Calculated properties

Co2Si3Se3 (space group R-3) / r²SCAN+rVV10 / density: 5.52 g/cm³ / energy above competing phases: 128 meV/atom / cohesive energy: 4.43 eV/atom
ZnGa4Sb4Te (space group P1) / r²SCAN+rVV10 / density: 5.59 g/cm³ / energy above competing phases: 38 meV/atom / cohesive energy: 2.98 eV/atom
Nd3Ni2TaO9 (space group P2_1/c) / r²SCAN+U / density: 7.88 g/cm³
Ca2CdBi2 (space group Pnma) / r²SCAN+rVV10 / density: 6.60 g/cm³ / energy above competing phases: -13 meV/atom / cohesive energy: 2.98 eV/atom
PaTcGe (space group P-62m) / r²SCAN / density: 11.70 g/cm³ / energy above competing phases: 87 meV/atom / cohesive energy: 5.99 eV/atom / states at Fermi level: 0.69 per eV per atom
Sc2ReRu (space group P4/mmm) / r²SCAN / density: 9.05 g/cm³ / cohesive energy: 5.63 eV/atom / states at Fermi level: 0.561 per eV per atom
Re6CN (space group P-6m2) / r²SCAN / density: 19.25 g/cm³ / energy above competing phases: 154 meV/atom / cohesive energy: 7.14 eV/atom / states at Fermi level: 0.47 per eV per atom
CoMn3N4 (space group Pm-3m) / r²SCAN / density: 6.61 g/cm³ / energy above competing phases: 65 meV/atom / cohesive energy: 4.57 eV/atom / states at Fermi level: 0.31 per eV per atom
PdB5P7O26 (space group P2) / r²SCAN / density: 2.98 g/cm³ / energy above competing phases: 47 meV/atom / cohesive energy: 5.69 eV/atom
Sc11Nb3O24 (space group P1) / r²SCAN / density: 4.45 g/cm³ / energy above competing phases: 8 meV/atom / cohesive energy: 7.08 eV/atom
CrAlGe (space group Fdd2) / r²SCAN / density: 5.70 g/cm³ / energy above competing phases: 108 meV/atom / cohesive energy: 3.70 eV/atom / states at Fermi level: 0.39 per eV per atom
La3YNi2Ti2O12 (space group P-1) / r²SCAN / density: 6.33 g/cm³ / energy above competing phases: 25 meV/atom / cohesive energy: 6.62 eV/atom
Ru3Os6Ga3Al3GeSi8 (space group P-1) / GGA-PBEsol / density: 9.92 g/cm³ / energy above competing phases: 21 meV/atom
HfPd2Ag3 (space group P4/mmm) / GGA-PBEsol / density: 12.10 g/cm³ / energy above competing phases: 60 meV/atom / states at Fermi level: 0.35 per eV per atom
Zr2Nb4In (space group P4/nmm) / r²SCAN+rVV10 / density: 7.99 g/cm³ / energy above competing phases: 39 meV/atom / cohesive energy: 6.07 eV/atom / states at Fermi level: 1.06 per eV per atom
Ta4SiAs3 (space group Pmm2) / r²SCAN+rVV10 / density: 11.87 g/cm³ / energy above competing phases: 115 meV/atom / cohesive energy: 6.42 eV/atom / states at Fermi level: 0.41 per eV per atom
Tb3Cu3Sb4 (space group I-43d) / r²SCAN / density: 8.77 g/cm³ / energy above competing phases: -5 meV/atom
Bi2OSe2 (space group P4/nmm) / r²SCAN / density: 8.09 g/cm³ / energy above competing phases: 30 meV/atom / cohesive energy: 3.20 eV/atom
LaTe2S (space group Cmcm) / r²SCAN+rVV10 / density: 5.57 g/cm³ / energy above competing phases: 177 meV/atom / cohesive energy: 4.40 eV/atom / states at Fermi level: 0.50 per eV per atom
LiP3 (space group P1) / r²SCAN / density: 1.99 g/cm³ / energy above competing phases: 52 meV/atom / cohesive energy: 3.26 eV/atom
Bi2InO5 (space group Pnma) / r²SCAN / density: 8.56 g/cm³ / energy above competing phases: 97 meV/atom / cohesive energy: 3.95 eV/atom / states at Fermi level: 0.18 per eV per atom
WSi2 (space group P6_222) / r²SCAN / density: 9.93 g/cm³ / energy above competing phases: 39 meV/atom / cohesive energy: 6.04 eV/atom / states at Fermi level: 0.02 per eV per atom [lab value: WSi2 (MoSi2 type (C11b), I4/mmm): density = 9.75 g/cm³ (X-ray density)]
Al3B5 (space group R-3m) / r²SCAN / density: 3.04 g/cm³ / energy above competing phases: 172 meV/atom / cohesive energy: 5.10 eV/atom / states at Fermi level: 0.19 per eV per atom
MgCdP4 (space group Pc) / r²SCAN / density: 3.10 g/cm³ / energy above competing phases: 29 meV/atom / cohesive energy: 3.06 eV/atom
KNaTa2O6 (space group Fm-3m) / r²SCAN / density: 6.91 g/cm³ / energy above competing phases: 14 meV/atom / cohesive energy: 6.39 eV/atom
Y2AgInTe4 (space group R3m) / r²SCAN+rVV10 / density: 5.84 g/cm³ / energy above competing phases: 69 meV/atom / cohesive energy: 4.16 eV/atom
Bi2NiO4 (space group P4/ncc) / r²SCAN+U / density: 8.78 g/cm³
YCu3 (space group Pmmn), NSP calculation / r²SCAN / density: 7.03 g/cm³ / cohesive energy: 4.12 eV/atom / states at Fermi level: 0.61 per eV per atom
ErCuO2 (space group P2/c) / r²SCAN+U / density: 7.78 g/cm³ / energy above competing phases: 34 meV/atom
Sc3SiC3 (space group P6_3mc) / r²SCAN / density: 3.50 g/cm³ / energy above competing phases: 109 meV/atom / cohesive energy: 6.17 eV/atom / states at Fermi level: 0.38 per eV per atom
SrMg3Ga2 (space group P6/mmm) / r²SCAN / density: 3.43 g/cm³ / energy above competing phases: 94 meV/atom / cohesive energy: 2.33 eV/atom / states at Fermi level: 0.39 per eV per atom
Mg3NiO4 (space group Pm-3m) / r²SCAN+U / density: 4.38 g/cm³ / energy above competing phases: -5 meV/atom